Simulation summary

Q: What does DFT-r2SCAN give for gallium substituting for magnesium in MgLa2SiO6 in R-3 (substitution level 1/7)?
A: The unit-cell parameter a is 5.386 Å, the c is 13.16 Å, the average of the 6 shortest interatomic distances from the doping site is 1.968 Å and the ΔV_atom/V_atom is -0.338 %.